Computed values

NiPt<sub>6</sub>Al<sub>2</sub> [Fmmm] by r²SCAN → N(E<sub>F</sub>) including spin-orbit coupling 0.58 per eV per atom, atomisation energy per atom including spin-orbit effects 5.37 eV per atom
HfPd<sub>9</sub>Al<sub>2</sub> [P4/mmm] by r²SCAN → N(E<sub>F</sub>) including spin-orbit coupling 0.53 per eV per atom
HfPd<sub>3</sub> [Pm-3m] by r²SCAN → N(E<sub>F</sub>) including spin-orbit coupling 0.13 per eV per atom
La<sub>2</sub>Pt<sub>4</sub>AgSn<sub>3</sub> [P-4m2] by r²SCAN → N(E<sub>F</sub>) including spin-orbit coupling 0.53 per eV per atom
Ba<sub>2</sub>BiRhO<sub>6</sub> [Fm-3m] by r²SCAN → N(E<sub>F</sub>) including spin-orbit coupling 0.50 per eV per atom
Mg5Pd2Au [Pbam] by r²SCAN → N(E<sub>F</sub>) including spin-orbit coupling 0.28 per eV per atom
Ho2Au2Sn [P42/mnm] by r²SCAN → N(E<sub>F</sub>) including spin-orbit coupling 0.30 per eV per atom
Hf<sub>3</sub>TiIn [Cmcm] by r²SCAN → N(E<sub>F</sub>) including spin-orbit coupling 0.82 per eV per atom
Pt3CuZn6 [P21/m] by r²SCAN → N(E<sub>F</sub>) including spin-orbit coupling 0.28 per eV per atom, atomisation energy per atom including spin-orbit effects 3.21 eV per atom
K<sub>2</sub>AuTeO<sub>6</sub> [C2/m] by r²SCAN → N(E<sub>F</sub>) including spin-orbit coupling 0.34 per eV per atom
Ag<sub>2</sub>GeSbS<sub>4</sub> [Pmn2<sub>1</sub>] by r²SCAN → N(E<sub>F</sub>) including spin-orbit coupling 0.16 per eV per atom
Zr<sub>6</sub>RhTe<sub>2</sub> [P-62m] by r²SCAN → N(E<sub>F</sub>) including spin-orbit coupling 0.60 per eV per atom
Ta2NbB2 [P4/mbm] by r²SCAN → N(E<sub>F</sub>) including spin-orbit coupling 0.25 per eV per atom, atomisation energy per atom including spin-orbit effects 7.48 eV per atom
Au2CuGe [P4/mmm] by r²SCAN → N(E<sub>F</sub>) including spin-orbit coupling 0.30 per eV per atom
Rh<sub>3</sub>Pt<sub>2</sub>Ga<sub>3</sub> [Immm] by r²SCAN → N(E<sub>F</sub>) including spin-orbit coupling 0.61 per eV per atom
Mg3NiPt2 [Cmmm] by r²SCAN → N(E<sub>F</sub>) including spin-orbit coupling 0.24 per eV per atom, atomisation energy per atom including spin-orbit effects 3.95 eV per atom
CaCuAu [P-6m2] by r²SCAN → N(E<sub>F</sub>) including spin-orbit coupling 0.39 per eV per atom
CoVTe2 [P21/c] by r2SCAN+rVV10 → N(E<sub>F</sub>) including spin-orbit coupling 0.26 per eV per atom
Ba2Pt6SbP [C2/m] by r²SCAN → N(E<sub>F</sub>) including spin-orbit coupling 0.37 per eV per atom
Hf2ZrNi2Pd2As4 [Pm] by r²SCAN → N(E<sub>F</sub>) including spin-orbit coupling 0.11 per eV per atom
YPt<sub>4</sub>In<sub>4</sub> [P6<sub>3</sub>/mmc] by r²SCAN → N(E<sub>F</sub>) including spin-orbit coupling 0.38 per eV per atom
HfCrSi [P-62m] by r²SCAN → N(E<sub>F</sub>) including spin-orbit coupling 0.34 per eV per atom, atomisation energy per atom including spin-orbit effects 5.31 eV per atom
MgPt<sub>2</sub>Al [P4/mmm] by r²SCAN → N(E<sub>F</sub>) including spin-orbit coupling 0.25 per eV per atom, atomisation energy per atom including spin-orbit effects 4.89 eV per atom
Sr<sub>2</sub>AuGe<sub>2</sub>Si [Fmmm] by r²SCAN → N(E<sub>F</sub>) including spin-orbit coupling 0.14 per eV per atom